Calculated properties

KCu4AsS4 [P21] by DFT (PBE) -> formation energy -0.4 eV/atom
Ta7Co6 [R-3m] by r2SCAN meta-GGA -> formation energy -0.1 eV/atom
ferric oxide [P1] by r2SCAN+U -> formation energy -1.6 eV/atom [experiment: Fe2O3 (trigonal, R-3c): formation enthalpy = -822.2 kJ/mol (293 K)]
CdI2-type cobalt dioxide by r2SCAN+U+rVV10 -> formation energy -0.8 eV/atom
RbEuGdF6 [P-6] by DFT (PBE) -> formation energy -3.7 eV/atom
thallium metaphosphate [Pnma] by r2SCAN+rVV10 -> formation energy -2.0 eV/atom
Cs2AgAuBr6 [I4/mmm] by HSEsol -> formation energy -1.0 eV/atom
NaInI4 [F222] by DFT (PBE) -> formation energy -0.8 eV/atom
BaCe2ThO6 [P-3m1] by r2SCAN+U -> formation energy -3.7 eV/atom
Ba4Cu2InVO10 [Fmm2] by r2SCAN meta-GGA -> formation energy -2.3 eV/atom
La3Ni2Sn7 [Cmmm] by r2SCAN meta-GGA -> formation energy -0.7 eV/atom
La2ScMoO6 [P21/c] by r2SCAN meta-GGA -> formation energy -3.3 eV/atom
RbNb(AsO4)2 [C2/m] by r2SCAN meta-GGA -> formation energy -1.9 eV/atom
Ca12SbCl27 [R-3] by r2SCAN+rVV10 -> formation energy -2.5 eV/atom
Nb3P7 [Cm] by r2SCAN meta-GGA -> formation energy -0.7 eV/atom
K2Tl8Se5 [P1] by r2SCAN+rVV10 -> formation energy -0.6 eV/atom